ordered Zr₀.₂₅Hf₀.₇₅Si (Pm) by PET-MAD-S 1.6 (machine-learned potential) => E_f -0.89 eV per atom